Computed values

With r2SCAN+rVV10, we obtain for a surface W atom (bonded to 10 W, and to 2 C of the adsorbate; 0.1 Å above the adsorbate-free surface's top heavy atom; one of 2 alike) beside intact adsorbed PhSH on bare W(110) (coverage 0.88 per nm²) (remark: at best metastable, as a reacted form is lower) a length of the shortest tungsten–tungsten bond of 2.75 Å, a longest W–W bond length of 3.17 Å, a min. W-C bond length (C in adsorbate) of 2.27 Å and a W-C bond length to adsorbate (max) of 2.57 Å.